Simulation summary

With PW91, we obtain for the Ag2 Al3 Co2 (010) surface (Cm, monoclinic) (7.1 Å thin film) (remark: doubtful: it includes the strain energy of another functional's geometry) a surface energy per unit area of 1.72 J m⁻².

Calculations on the CsCl-type YCu (110) surface (7.3 Å thin film) with r2SCAN (remark: doubtful: it includes the strain energy of another functional's geometry) yield a surface energy per unit area of 1.20 J m⁻².

With PBEsol, we obtain for the (010) surface of In2Hf2O7 (C2/m) (13.5 Å film) a surface energy per unit area of 0.91 J m⁻².

Calculations on the Hg2 Mg1 Te3 (100) surface (I-4m2, tetragonal) (9.2 Å thin film) with PBE (remark: doubtful: it includes the strain energy of another functional's geometry) yield a surface energy per unit area of 0.16 J m⁻².